Simulation summary

wurtzite MgTe in P63mc, shear strain of +4.5% between the [11-20] and [1-100] directions
functional: AM05
total energy per atom referenced to zero strain: 2.472 meV atom⁻¹
shearing stress (τ): 0.521 GPa

La6MoO12 in R-3, at p = 2 GPa
functional: DFT-PBEsol
mean atomic volume: 15.4 Å³ per atom